## AsH3 adsorbed on TiN(111), with a full layer of O in the places of the next N, and H on one O in three, coverage 1.08 per nm², intact
r²SCAN+rVV10 results
remark: an idealized termination
closest nonbonded contact between adsorbate As and surface H: 2.54 Å
maximum change in As–H bond length upon adsorption: -0.006 Å

## AsH₃ on Si(111) terminated by one CH₃ group per surface Si atom, molecular adsorbate, areal density 0.87 nm⁻²
r²SCAN+rVV10 results
closest nonbonded contact between adsorbate As and surface H: 3.11 Å
maximum change in As–H bond length upon adsorption: 0.002 Å